Calculated properties

Calculations on Rb3Cr(OH)6 in #167 with r2SCAN+U yield an electron effective mass in the ab plane of 0.58 m₀ and a conduction-band effective mass along c of 0.49 m₀.

With r2SCAN, we obtain for La2EuS4 in #122 an electron effective mass in the ab plane of 0.48 m₀ and a conduction-band effective mass along c of 1.0 m₀.

With r2SCAN, we obtain for RbPaV2O7 in #123 an electron effective mass in the ab plane of 4.3 m₀.

Calculations on FeRhI6 in P-31m with r2SCAN+U+rVV10 yield an electron effective mass in the ab plane of 3.6 m₀ and a conduction-band effective mass along c of 2.6 m₀.

With r2SCAN, we obtain for Sr2Eu(PO4)2 in #166 an electron effective mass in the ab plane of 0.44 m₀ and a conduction-band effective mass along c of 0.60 m₀.

Calculations on Rb2Cu2CrS4 in P42/mcm with r2SCAN yield an electron effective mass in the ab plane of 1.6 m₀ and a conduction-band effective mass along c of 0.45 m₀.

Calculations on Bi2InCrO6 in #14 with r2SCAN+U yield a me* at 11° from [10−1] of 1.3 m₀ and an electron mass transverse to that direction of 0.56 m₀.

With r2SCAN+rVV10, we obtain for SrYAuTeSe2 in #63 an electron mass parallel to the a-axis of 0.40 m₀, a conduction-band effective mass along c of 1.5 m₀ and an effective electron mass in the b direction of 1.9 m₀.

With r2SCAN, we obtain for BiMgF5 in #14 an effective electron mass in the b direction of 0.75 m₀, an electron m* at 13° relative to the c axis of 0.95 m₀ and a me* (13° from a*) of 1.2 m₀.

With r2SCAN+rVV10, we obtain for RbTcBr5 in #15 a conduction-band effective mass along c of 0.26 m₀ and an effective electron mass in the b direction of 16 m₀.

Calculations on Sc6WO12 in #148 with r2SCAN yield an electron effective mass in the ab plane of 18 m₀ and a conduction-band effective mass along c of 3.4 m₀.

With r2SCAN+rVV10, we obtain for C16H13Br2NO in P21/m a me* at 5° from [101] of 2.6 m₀, an effective electron mass in the b direction of 4.2 m₀ and a me* at 16° from [10−1] of 19 m₀.

With r2SCAN, we obtain for KNaGdTaO5 in #129 an electron effective mass in the ab plane of 0.76 m₀ and a conduction-band effective mass along c of 1.6 m₀.

With r2SCAN, we obtain for K4SnSb2F14 in P-1 an electron effective mass at 13° from the a axis of 1.0 m₀, an electron effective mass at 13° from the normal to the ab plane of 1.3 m₀ and an electron effective mass at 3° from the normal to the ac plane of 33 m₀.

Calculations on Sr3Ta2O8 in C2/c with r2SCAN yield an effective electron mass in the b direction of 2.2 m₀, a me* (9° from a*) of 3.6 m₀ and an electron m* at 9° relative to the c axis of 4.8 m₀.

With r2SCAN+rVV10, we obtain for Li2SrI4 in C2/m an effective electron mass in the b direction of 0.40 m₀, an electron effective mass at 13° from the a axis of 0.65 m₀ and an electron effective mass at 13° from the normal to the ab plane of 3.2 m₀.